Computed values

DFT-r2SCAN run on RhAl [Pm3̄m, No. 221], tungsten diffusing by the vacancy mechanism, occupying the Al lattice site, associated with a missing Al atom (remark: this method missed its lab check) finished: extrinsic diffusion activation energy (fixed vacancy concentration) = 3.23 eV
RPBE on r2SCAN geometries run on ScAl [Pm3̄m, No. 221], iron diffusing by the vacancy mechanism, occupying the Sc lattice site, associated with a missing Sc atom (remark: the same calculation in r2SCAN missed its lab check; may not be converged with the cell's size) finished: extrinsic diffusion activation energy (fixed vacancy concentration) = 1.07 eV
optB86b-vdW on r2SCAN geometries run on NbB₂ [P6/mmm, No. 191], antimony diffusing by the vacancy mechanism, occupying the Nb lattice site, associated with a missing Nb atom (remark: the same calculation in r2SCAN missed its lab check) finished: extrinsic diffusion activation energy (fixed vacancy concentration) = 4.78 eV
PBEsol on r2SCAN geometries run on W2C [P-31m], Li migration by the vacancy mechanism, on W's site, paired with a vacancy of W (remark: the same calculation in r2SCAN missed its lab check) finished: extrinsic diffusion activation energy (fixed vacancy concentration) = 3.00 eV
optB86b-vdW on r2SCAN geometries run on Ru₂Al₃ [I4/mmm, No. 139], iron diffusing by the vacancy mechanism, occupying the Ru lattice site, associated with a missing Ru atom (remark: the same calculation in r2SCAN missed its lab check; an upper bound) finished: extrinsic diffusion activation energy (fixed vacancy concentration) = 2.82 eV
DFT-r2SCAN run on ZrSi₂ [Cmcm, No. 63], gallium diffusing by the vacancy mechanism, replacing Si, paired with a vacancy on the Si sublattice, axis lengths c < a < b (remark: this method missed its lab check) finished: extrinsic diffusion activation energy (fixed vacancy concentration) = 1.42 eV
optB86b-vdW on r2SCAN geometries run on Ti₂N [P4₂/mnm, No. 136], yttrium diffusing by the vacancy mechanism, occupying the Ti lattice site, associated with a missing Ti atom (remark: the same calculation in r2SCAN missed its lab check) finished: extrinsic diffusion activation energy (fixed vacancy concentration) = 1.97 eV
RPBE on r2SCAN geometries run on MoP [P-6m2], Pt migration by the vacancy mechanism, on Mo's site, paired with a vacancy of Mo (remark: the same calculation in r2SCAN missed its lab check; a structure wasn't relaxed in its final electronic state; a saddle isn't fully relaxed; an upper bound) finished: extrinsic diffusion activation energy (fixed vacancy concentration) = 3.35 eV